We ran PBEsol on Ni2AgAl in Fm-3m (on the lattice of Ni2GaAl) and found that its density of states within about 0.2 eV of the Fermi level is 0.534 states/eV per atom, its mean Fermi velocity is 5.484 10⁵ m/s and its largest spin moment on one atom is 0.000 μB.